DFT results

Cd4Te2SeS (space group P-42m) by PBE -> formation energy -0.5 eV/atom
Au2Cu5 (space group C2/m) by PET-OMat-S (machine-learned potential) (remark: without LO-TO splitting) -> top zone-centre optical mode 218 cm⁻¹
HfVO4 (space group Cmmm) by PBEsol -> net magnetic moment μ 0.2 μB per atom
AlIn5N6 (space group P31m) by PBE -> unit-cell edge length a 6.053 Å, lattice parameter c 5.649 Å, D_calc 6.348 g/cm³, average nearest-neighbour interatomic distance 2.062 Å, minimum distance between any two atoms 1.913 Å
(001)-oriented MnP-type palladium monosilicide surface, 6.1 Å slab by PBEsol -> average nearest-neighbour interatomic distance 2.409 Å, separation of the film's two opposite outermost atomic planes 4.890 Å, minimum distance between any two atoms 2.404 Å
CsHgSb (space group P63/mmc), Ge substituting for Sb, 1 in 8 by WC (remark: doubtful: the moment doesn't fit the electron count, so bands are partly filled on this k-mesh) -> theoretical energy of the lowest unoccupied state relative to the highest occupied state 0.000 eV
Au3AgIn (space group P3m1), neutral Au vacancy (next to 2 Ag, 6 Au and 3 In), 30-atom cell by PBEsol -> average outward displacement of the defect's nearest neighbors -0.144 Å, maximum host-atom displacement 0.338 Å
PdSeS (space group P212121), neutral antisite Se on the S sublattice, 24-site supercell by optB88-vdW -> theoretical energy of the lowest unoccupied state relative to the highest occupied state 0.000 eV